DFT results

At the r2SCAN level, Pb3MgLi2 [Cmmm, #65] shows a width of the clear window above the lowest plasmon of 0.00 eV, a width of the hyperbolic range of photon energy of 0.00 eV, a chroma C* of 8, a lightness L* of 97, a redness a* of -2 and a yellowness b* of 7.

According to r2SCAN+rVV10, Li3Cu4Se4 [C2/m] has a width of the clear window above the lowest plasmon of 0.00 eV, a width of the hyperbolic range of photon energy of 0.83 eV, a chroma C* of 3, a lightness L* of 56, a redness a* of 0.00 and a yellowness b* of -3.

According to r2SCAN+rVV10, Sc4NaSe5 [I4/m, #87] has a width of the clear window above the lowest plasmon of 0.00 eV, a width of the hyperbolic range of photon energy of 0.00 eV, a chroma C* of 28, a lightness L* of 35, a redness a* of 21 and a yellowness b* of -18.

According to r2SCAN+rVV10, LiHgI [Cmcm] has a width of the clear window above the lowest plasmon of 0.31 eV, a width of the hyperbolic range of photon energy of 0.66 eV, a chroma C* of 6, a lightness L* of 70, a redness a* of -6 and a yellowness b* of 3.

According to r2SCAN, BiSrI [P4/nmm, #129] has a width of the clear window above the lowest plasmon of 0.01 eV, a width of the hyperbolic range of photon energy of 2.11 eV, a chroma C* of 50, a lightness L* of 78, a redness a* of 3 and a yellowness b* of 50.

According to r2SCAN, Os2KO6 [P-1, #2] has a width of the clear window above the lowest plasmon of 0.00 eV, a width of the hyperbolic range of photon energy of 0.00 eV, a chroma C* of 23, a lightness L* of 61, a redness a* of 17 and a yellowness b* of 15.

According to r2SCAN, SrHf3S6 [C2/m] has a width of the clear window above the lowest plasmon of 1.06 eV, a width of the hyperbolic range of photon energy of 1.13 eV, a chroma C* of 23, a lightness L* of 45, a redness a* of 1 and a yellowness b* of -23.

At the r2SCAN+rVV10 level, TaBaS3 [P63/mmc, #194] shows a width of the clear window above the lowest plasmon of 0.86 eV, a width of the hyperbolic range of photon energy of 0.44 eV, a chroma C* of 6, a lightness L* of 61, a redness a* of -5 and a yellowness b* of -3.

At the r2SCAN level, K5As4 [C2/m, #12] shows a width of the clear window above the lowest plasmon of 1.66 eV, a width of the hyperbolic range of photon energy of 0.42 eV, a chroma C* of 9, a lightness L* of 55, a redness a* of -8 and a yellowness b* of 4.

According to r2SCAN+rVV10, LuBr2 [P-3m1] has a width of the clear window above the lowest plasmon of 2.59 eV, a width of the hyperbolic range of photon energy of 1.72 eV, a chroma C* of 60, a lightness L* of 63, a redness a* of 23 and a yellowness b* of 55.

According to r2SCAN+rVV10, ordered Hf0.8Ti0.2N [R-3m, #166] has a width of the clear window above the lowest plasmon of 0.00 eV, a width of the hyperbolic range of photon energy of 0.00 eV, a chroma C* of 9, a lightness L* of 95, a redness a* of -2 and a yellowness b* of 9.

According to r2SCAN, W2Sr2O3N3 [R-3m, #166] has a width of the clear window above the lowest plasmon of 0.05 eV, a width of the hyperbolic range of photon energy of 0.00 eV, a chroma C* of 7, a lightness L* of 54, a redness a* of -1 and a yellowness b* of -7.